La8Bi4AsTe3 (R-3m, no. 166) / r²SCAN+rVV10 / formation energy from the elements: -1.59 eV/atom
MgPd3O6 (Cmmm, no. 65) / r2SCAN / mean Mg Bader volume: 5.1 Å3 / mean Pd Bader volume: 12.7 Å3 / mean O Bader volume: 11.1 Å3
TiNiZn (Cmcm, no. 63) / r2SCAN / abs(CQ) for Ni: 9.89 MHz / highest zero-field quadrupole resonance frequency of the Ni nuclei: 4.94 MHz / Vzz(Zn): 5.87 ×10²¹ V/m² / asymmetry parameter η of the Zn EFG tensor: 0.27 / abs(CQ) for Zn: 17.3 MHz / highest zero-field quadrupole resonance frequency of the Zn nuclei: 5.12 MHz
SrCd (Pm-3m) / r2SCAN / real relative permittivity (n² − k²) at 633 nm: -6.1 / dielectric loss factor ε″ at 633 nm wavelength: 12
KScGeS4 (P21/m, no. 11) / HSE06 / computed minimum vertical gap between the valence and conduction bands: 2.71 eV / computed band gap with SOC: 2.68 eV
TlCu(SeO4)(OH) (P21/m) / r²SCAN+U / total magnetic moment per atom: 0.00 μB per atom
Ag3NbBr2Cl6 (C2/m) / r²SCAN+rVV10 / occupied Cl 3p band center relative to the valence band maximum: -3.48 eV
CaAgSn (P-6m2) / r2SCAN / average imaginary part of the interband relative permittivity (800–2500 nm): 17
Ni5Cu (P-6m2, no. 187) / r2SCAN / K0: 202 GPa
Zr6PtSb2 (P-62m) / r2SCAN / K0: 125 GPa
Np2Zr2O5Se2 (I4/mmm, no. 139) / r2SCAN / size of the spin moment per neptunium atom with spin-orbit interaction included: 3.40 Bohr magnetons / total ms (with SOC): 7.76 μB per formula unit
Ca2InAl (Amm2, no. 38) / r2SCAN / small-sphere absorption in water over the 400–700 nm range: 28 μm²/μm³ / small-sphere absorption in water over the 700–1350 nm range: 4.0 μm²/μm³